Calculated properties

crystal & case & functional & remark & E$_{seg}$ relative to the middle of the film (negative means favorable) [eV per Mg] \\
\hline
unsupported slab model of β-Ga$_2$O$_3$(100) built from 6 cation layers of the C2/m crystal & indexed on a 12.2 × 3.0 × 5.8 Å cell, 2×1 cell, bare, doped with 1 Mg for Ga and 1 interstitial H per 35 Å² cell, dopants in the second cation layer & r2SCAN+rVV10 & this method missed its lab check & -0.028 \\
substrate-free ZrO$_2$ film with a thickness of 6 cation layers, cut parallel to the (100) plane of the polar Pca21 crystal & polar axis c, 1×2 cell, bare, doped with 1 Mg for Zr and 1 O vacancy per 51 Å² cell, dopants in the outermost cation layer & r2SCAN+rVV10 & this method missed its lab check; the doped film is only metastable; the doped film is only metastable with the dopants in the middle; includes a rearrangement of a face with the dopants in the middle & -1.308 \\